Computed values

Within harmonic transition-state theory on RPBE//rev-vdW-DF2, scission of surface-bound CHC into surface-bound CH and a carbon adatom on Ir(100) is found to have a log10 of the forward rate constant in s⁻¹ at 200 °C of -0.8, a log10 of the forward rate constant in s⁻¹ at 300 °C of 1.6, a log10 of the forward rate constant in s⁻¹ at 400 °C of 3.3 and a log10 k_b (s⁻¹ per site, unit coverages) at 300 °C of -3.8.
Within harmonic transition-state theory on RPBE//rev-vdW-DF2, the reaction Rh(acac)(CO)2* → Rh(CO)2* + acac* on Rh(111) precovered with 6.4 CH3 per nm² (1.57 nm² cell, acac: acetylacetonate) (remark: DFT didn't follow the whole path; may be too fast, as any rise to the separated fragments isn't counted) is found to have a log10 of the forward rate constant in s⁻¹ at 200 °C of -32.8, a log10 of the forward rate constant in s⁻¹ at 300 °C of -25.1 and a log10 of the forward rate constant in s⁻¹ at 400 °C of -19.7.